According to HSE, BeCdSe2(100) surface [Pmn21] (9.7 Å thick layer) has a computed smallest direct gap of 2.982 eV.